Task: estimate the r²SCAN result for an interstitial palladium atom in cubic diamond (C) (in the lowest-energy configuration along its migration path) (remark: this method missed its lab check).
Answer: relaxation volume in charge state 0 23.6 Å³

Q: What does ωB97M-V//ωB97X-D3(BJ) give for gaseous Ni(NH3) (name: amminenickel) (remark: not checked against measurements; a ground state's spin is unsure; spin-contaminated; not a one-electron transition, so may not be a spectrum's first strong band)?
A: The vertical ionization energy is 5.64 eV and the VEA is 0.21 eV.

Q: What does HSE06 ΔSCF give for a Si atom (bonded to 1 H at 1.50 Å and 4 N at 1.78 to 1.91 Å; bonded to the added H; 1.5 Å into the amorphous Si3N4 from the interface) at interstitial H (charge -1; 1.1 Å into the amorphous Si3N4 from the interface) in a stack of Si3N4 on Si(001) (remark: atoms' shifts narrowly missed their lab check; one small model of the interface; the frozen core made Si's shifts 12% too large in test molecules)?
A: The Si 2p BE shift vs. the same atom without the defect is -1.23 eV.

Task: estimate the a collision-limit estimate on PBE0-D3(BJ) result for the gas-phase reaction CuEt → Cu + Et (remark: not checked against measurements).
Answer: log10 of an upper bound on the high-pressure rate constant in s⁻¹ at 200 °C -5.6, log10 of an upper bound on the high-pressure rate constant in s⁻¹ at 300 °C -1.7 and log10 of an upper bound on the high-pressure rate constant in s⁻¹ at 400 °C 1.0

Q: What does PBEsol ΔSCF on r2SCAN+rVV10 geometries give for a surface Si atom (bonded to 3 Co and 3 Si, and to O of the adsorbate; level with the adsorbate-free surface's top heavy atom) beside reacted H2O2 (split into OH (on Si) and OH (on Co and Si)) on adsorbate-free CoSi2(111) cut to expose an intact Si-Co-Si sandwich layer (areal coverage of 0.91 per square nanometer) (remark: its lab check passed, but had no case like this; other products may be lower)?
A: The EB(Si 2p3/2) (EF = 0, calibrated to one experimental line) is 99.73 eV and the ΔEB(Si 2p3/2) relative to the substrate line is 0.15 eV.

Task: estimate the DFT-LDA result for wurtzite GaN with Sc on 33.3% of the cation sites ((0001) film at -1% biaxial strain, one quasi-random Ga32Sc16N48 cell, single domain) (remark: not checked against measurements).
Answer: piezoelectric stress coefficient e33 1.47 C m⁻², piezoelectric stress coefficient e31 -0.62 C m⁻², piezoelectric stress coefficient e15 -0.34 C m⁻² and substrate-clamped piezoelectric coefficient (e31,f) -1.38 C m⁻²

Task: estimate the HSE06 ΔSCF on r2SCAN+rVV10 geometries result for a surface O atom (bonded to H and Hf, and to Zn of the adsorbate; 0.1 Å above the adsorbate-free surface's top heavy atom) beside the adsorbed product of the step O-H* + ZnEt2 → O-ZnEt* + C2H6 on hydroxylated monoclinic HfO2(-111), with 2.3 terminal OH and 2.3 bridging OH per nm² (coverage 0.76 per nm²) (remark: its lab check passed, but had no case like this; the product may have lower forms).
Answer: O 1s core ionization energy (relative to the vacuum level of the surface with no adsorbate, calibrated using one experimental peak) 536.39 eV and ΔEB(O 1s) relative to the substrate line 1.19 eV

Task: estimate the r²SCAN result for Ga2O3 (C2/m) (monoclinic β-gallia structure with a > c > b and β = 104°, tensile loading in the [101] direction, all other stresses zero).
Answer: ε_trans along [010] at ε_axial = +1% -0.3 %, ε_trans along [010] at ε_axial = +2.5% -0.7 %, ε_trans along [010] at ε_axial = +5% -1.3 %, ε_trans along [010] at ε_axial = +7.5% -1.9 %, ε_trans along [010] at ε_axial = +8.8% -2.2 % and ε_trans along [010] at ε_axial = +10% -2.5 %

Task: estimate the TASK result for near-interfacial V_O in an amorphous Al2O3/InGaZnO4 bilayer, both layers amorphous (1.6 Å from interface 2 in a-InGaZnO4, coordinated by 2 In and 2 Zn) (remark: one site in one model; one charge is only metastable; the glass itself may hold the carrier; includes a wider rearrangement of the stack; not converged with the cell's size; a lower structure may be missing; the same calculation in HSE06 missed its lab check).
Answer: thermodynamic transition level ε(+2/+1) relative to the valence band maximum of amorphous InGaZnO4 2.50 eV

Q: What does r2SCAN+rVV10 give for one Ga adatom on free-standing monolayer 1H-MoS2 with a 21.8° pentagon/heptagon tilt grain boundary (Mo-Mo bonded) (adatom at its binding site) (remark: this method missed its lab check)?
A: The distance from the sheet's mid-plane is 2.85 Å.

Q: What does HSE06 on r2SCAN geometries give for an O atom (bonded to 1 In and 3 Zn; 3.59 Å from the defect) at an O vacancy (charge +2; the missing O was bonded to 1 In, 1 Ga and 2 Zn; nearest metals Zn at 2.1 Å, Zn at 2.2 Å, In at 2.4 Å, Ga at 2.5 Å and In at 3.0 Å) in a-InGaZnO (In:Ga:Zn = 2:1:3) (remark: such values missed their lab check; a learned potential made the glass)?
A: The ¹⁷O C_Q is -1.72 MHz.

Q: What does r2SCAN on r2SCAN+rVV10 geometries give for a free-standing (101) slab of polar orthorhombic (Pca21) Hf0.5Zr0.5O2 with 8 cation layers (polarization along c, alternating Hf and Zr planes, 1 O per 37 Å² cell on each surface replaced by 2 F each) (remark: not checked against measurements; it may have no barrier to the lower form; only metastable)?
A: The vacuum-level shift on going from the negatively to the positively polarised face is -1.86 eV.

Task: estimate the HSE result for a Si atom (bonded to 1 H at 1.48 Å, 1 O at 1.66 Å, 1 Si at 2.32 Å and 1 Ge at 2.34 Å; 0.7 Å into the Si0.5Ge0.5 from the Si0.5Ge0.5/SiO2 interface at the channel's upper face) in a stack of Si0.5Ge0.5(001) channel strained to Si with HfO2/SiO2 as gate dielectric (remark: one small model of the interface; the alloy is an ordered stand-in).
Answer: net charge on Si from ground-state IAO population analysis 0.69 e

Task: estimate the r²SCAN result for a Zn atom (bonded to 4 O; 3.29 Å from the defect) at interstitial H (charge -1; as H on metal; nearest metals Ga at 1.6 Å, In at 2.5 Å, Zn at 3.3 Å, Zn at 3.3 Å and In at 3.3 Å) in a-InGaZnO (In:Ga:Zn = 2:2:1) (remark: such values missed their lab check; a learned potential made the glass; usually not the lowest form at this charge).
Answer: C_Q(⁶⁷Zn) 28.3 MHz and EFG tensor asymmetry 0.35

Q: What does scalar-relativistic Hartree-Fock give for an isolated system of one neutral arsenic atom and one neutral lanthanum atom (state: lowest found, energy reference: free atoms) (remark: not checked against measurements)?
A: The pair interaction energy at an interatomic distance of 1.3 Å is 71.18 eV, the pair interaction energy at an interatomic distance of 1.4 Å is 48.65 eV, the pair interaction energy at an interatomic distance of 1.5 Å is 33.16 eV, the pair interaction energy at an interatomic distance of 1.6 Å is 22.29 eV, the pair interaction energy at an interatomic distance of 1.8 Å is 9.427 eV and the pair interaction energy at an interatomic distance of 2 Å is 3.373 eV.

Task: estimate the HSE06 on r2SCAN geometries result for an O atom (bonded to 2 In, 1 Ga and 1 Zn at 1.82 to 2.25 Å) in a-InGaZnO (In:Ga:Zn = 4:2:3) (pristine, quenched model 2) (remark: such values missed their lab check; a learned potential made the glass).
Answer: ¹⁷O C_Q -2.68 MHz

Task: estimate the r2SCAN-D4//ωB97X-D3(BJ) result for the gas-phase dissociation Ru(acac)(CO)2 → Ru(acac)(CO) + CO (acac: acetylacetonato) (remark: not checked against measurements).
Answer: bond dissociation energy (BDE) at 0 K 2.61 eV

Task: estimate the r²SCAN result for the polar Pca2₁ phase of HfO2 with 6.25 cat.% Sc and compensating vacancies on 1.56% of O sites ((001) epitaxial film, 0% biaxial strain, alloy modeled by one Hf30Sc2O63 SQS) (remark: not checked against measurements).
Answer: unit-cell edge length a 5.240 Å, b-axis length 5.030 Å and unit-cell parameter c 5.070 Å

Q: What does ωB97M-V//ωB97X-D3(BJ) give for gaseous AlMe3(NHMe2) (name: (dimethylamine)trimethylaluminium)?
A: The change in cation energy upon geometry optimization from the neutral structure is -0.98 eV.

Q: What does PBE0-D3(BJ)//ωB97X-D3(BJ) give for gaseous SiF2(OH) (name: difluoro(hydroxo)silicon) (remark: not checked against measurements)?
A: The vertical ionization energy is 9.84 eV, the ionization energy (adiabatic) is 8.34 eV, the VEA is 1.16 eV, the EA (adiabatic) is 1.91 eV and the vertical electron detachment energy of the anion is 2.82 eV.

Task: estimate the r2SCAN+rVV10 result for cation-codoped polar orthorhombic ZrO2 containing Y (6.25% of cation sites) and Ta (6.25% of cation sites) (polar-phase (001) in-plane lattice, ε∥ = 0%, this phase in its lowest-energy epitaxial orientation, single quasirandom Zr28Y2Ta2O64 supercell).
Answer: O effective coordination number 3.4 and d_mean(O), bond length 2.141 Å

Q: What does harmonic transition-state theory on RPBE//rev-vdW-DF2 give for the reaction C2* → 2 C* on Si-terminated TiSi(210) (axes b < c < a) (remark: the surface itself rearranges; only an estimate, as no saddle converged)?
A: The decadic logarithm of the forward rate coefficient in s⁻¹ at 200 °C is -3.4, the decadic logarithm of the forward rate coefficient in s⁻¹ at 300 °C is -0.4, the decadic logarithm of the forward rate coefficient in s⁻¹ at 400 °C is 1.6 and the log10 of the reverse reaction rate per site in s⁻¹ at unit coverages and 300 °C is 8.4.

Q: What does scalar-relativistic r2SCAN give for an isolated system of one neutral chlorine atom and one neutral chromium atom (unrestricted formalism, lowest electronic state obtained)?
A: The ⟨S²⟩ at 1.1 Å is 8.75, the ⟨S²⟩ at 1.2 Å is 8.76, the ⟨S²⟩ at 1.3 Å is 8.76, the ⟨S²⟩ at 1.4 Å is 8.76, the ⟨S²⟩ at 1.5 Å is 8.77 and the ⟨S²⟩ at 1.6 Å is 8.77.

Task: estimate the GGA-PBEsol result for wurtzite AlN alloyed with Zn and Zr at 16.7% and 16.7% of the cation sites, respectively ((0001) epitaxial film, -1% biaxial strain, alloy modeled by one Al32Zn8Zr8N48 SQS) (remark: not checked against measurements).
Answer: piezoelectrically stiffened longitudinal sound velocity along the c axis 8.31 km s⁻¹

Task: estimate the ωB97X-D3(BJ) result for gaseous MoF6⁻ (doublet, anion of: molybdenum hexafluoride).
Answer: Hirshfeld charge q(Mo) 0.87 e, algebraically smallest Hirshfeld charge of an individual fluorine atom -0.33 e, highest q_Hirshfeld among the F atoms -0.27 e, Hirshfeld atomic spin population of molybdenum 0.80, minimum F atomic spin population (Hirshfeld) -0.01 and highest Hirshfeld-partitioned spin population at a single F center 0.06

Task: estimate the r2SCAN+rVV10//rev-vdW-DF2 result for the sublimation 1/2 In2(dmae)2(Me)4(s) → InC6H16NO(g) (molecular crystal, space group Pccn, 4 formula units per primitive cell) (remark: the same calculation in rev-vdW-DF2 missed its lab check on differences between like compounds).
Answer: static sublimation energy without vibrational contributions 142.5 kJ mol⁻¹ and heat of sublimation at 298 K (approximated as static energy − 2RT) 137.6 kJ mol⁻¹

Task: estimate the r2SCAN+rVV10 result for benzotriazole adsorbed on bare RuO2(110) (coverage 0.85 per nm², intact) (remark: the slab's magnetism is unchecked; the slab's magnetism is probably much exaggerated; at best metastable, as a reacted form is lower in r2SCAN+rVV10).
Answer: deformation energy of the surface 0.80 eV, E_def(adsorbate) 0.08 eV, interaction term of the adsorption energy, with adsorbate and surface in their deformed geometries -3.12 eV and nonlocal dispersion contribution to the adsorption energy -0.55 eV

Task: estimate the LAK on r2SCAN geometries result for an In atom (neighbours O at 2.10, 2.12, 2.14 and 2.14 Å; nearest metal In at 3.13 Å; 2.18 Å from the defect) with the most spin in its sphere at an O vacancy (charge +1; the missing O was bonded to 2 In, 1 Ga and 1 Zn; nearest metals Ga at 1.9 Å, Zn at 2.0 Å, In at 2.2 Å, In at 2.3 Å and Ga at 3.7 Å) in melt-quenched amorphous InGaZnO4 (quench rate 270 K/ps) (remark: a learned potential made the glass; it may ionize in a larger cell; this form is never the stable one in HSE06).
Answer: s-projected atomic spin population (PAW sphere) 0.048 electrons, np↑ − np↓ within the atomic PAW sphere 0.020 electrons and d-projected spin population within the atomic PAW sphere 0.004 electrons

Task: estimate the ωB97M(2)//PBE0-D3(BJ) result for the gas-phase reaction AsH2Et → AsH + C2H6 (remark: not checked against measurements; the products need a change of spin).
Answer: single-step barrier height in enthalpy at 298 K 202.7 kJ mol⁻¹

Task: estimate the transition-state theory on HSE06-D3(BJ)//r2SCAN+rVV10 with a CCSD(T) cluster correction result for the etch step (*O)3SiH + HCl(g) → (*O)3SiCl + H2(g) (HCl replacing H) on α-cristobalite SiO2(101) with 4.9 Si-H per nm² (1.63 nm² cell) (remark: r2SCAN+rVV10 missed its lab check on barriers).
Answer: decadic logarithm of the barrier-crossing frequency per vacant site in s⁻¹ from the gas at 1 Torr and 25 °C -27.9, decadic logarithm of the barrier-crossing frequency per vacant site in s⁻¹ from the gas at 1 Torr and 250 °C -14.8, decadic logarithm of the barrier-crossing frequency per vacant site in s⁻¹ from the gas at 1 Torr and 600 °C -7.7, log10 of the elementary-step rate constant in s⁻¹ from the adsorbed state at T = 25 °C -21.8 and log10 of the elementary-step rate constant in s⁻¹ from the adsorbed state at T = 250 °C -7.4

Task: estimate the TASK on r2SCAN geometries result for 3C-SiC (F-43m) with Te on 1.56% of the C sites (7.6×10²⁰ cm⁻³) (periodic array of neutral dopants, at the undoped r2SCAN lattice, no spin-orbit coupling) (remark: not checked against measurements).
Answer: EF − EC (undoped host with the same number of electrons in jellium) 0.691 eV

Task: estimate the ωB97M-V/SMD//B3LYP-D4 with 12 explicit outer waters result for the aqueous equilibrium [Sc(OH)2(H2O)4]⁺ ⇌ [Sc(OH)3(H2O)3] + H⁺ (remark: this method missed its lab check; the method's mean absolute error on like measurements is 1.6 log units).
Answer: ionisation constant pKa at 25 °C 8.1 and ΔG°_rxn(25 °C) 46.1 kJ mol⁻¹